With r2SCAN, we obtain for half-Heusler ScNiBi [F-43m, cubic] (temperature: 300, carriers: electrons, doping: 19) a mobility of electrons at 300 K by AMSET along the second-best axis of 159 cm²/(V s), a conductivity with 10¹⁹ electrons per cm³ at 300 K by AMSET of 174 S/cm, an electrons' deformation potential of 0.7 eV, an electronic permittivity, as AMSET was given it of 19.5 and a static permittivity, as AMSET was given it of 23.6.